Computed values

CsTiF<sub>3</sub> in Pm-3m, neutral Cs-site vacancy, 40-atom cell, from the pure elements | PET-OMat-S (machine-learned potential) | formation enthalpy 0.40 eV
ScInN<sub>2</sub> in P4/mmm, neutral Sc-site vacancy, 32-atom cell, from the pure elements | MACE-MPA-0 (machine-learned potential) | formation enthalpy 6.88 eV
RbLuO<sub>2</sub> in R-3m, neutral interstitial H atom, 28-atom cell, from the pure elements | MACE-MPA-0 (machine-learned potential) | formation enthalpy 0.48 eV
NbWTi2O8 in Cm, neutral O vacancy (site 8 of 8), 36-atom cell, from the pure elements | PBEsol | formation enthalpy 4.77 eV
TaMoN<sub>2</sub> in P3m1, neutral interstitial H atom, 32-atom cell, from the pure elements | PET-OMat-S (machine-learned potential) | formation enthalpy 1.79 eV
carbon (C) in Fmmm, neutral C self-interstitial, 24-atom cell, from the pure elements | SCC-DFTB+LJ (tight binding) (remark: doubtful: it includes the strain energy of another functional's geometry) | formation enthalpy 8.36 eV
α-tungsten monocarbide, neutral C self-interstitial, under +0.5% of biaxial strain in the (0001) plane, 36-atom cell, W-rich | PBE | formation enthalpy 5.43 eV
palladium ditelluride (PdTe<sub>2</sub>) in Pa-3, neutral Te-site vacancy, 24-atom cell, Te-rich | PET-OMat-S (machine-learned potential) | formation enthalpy 0.86 eV